{"formula": "SnGeBi4Te8", "case": "sheet", "xc": "N12", "calculated widest gap near the Fermi level [eV]": 0.636, "calculated gap between filled and empty levels [eV]": 0.636}